TaNi6Ga (P4/mmm); r2SCAN meta-GGA (remark: without LO-TO splitting); highest zone-center phonon 274 cm-1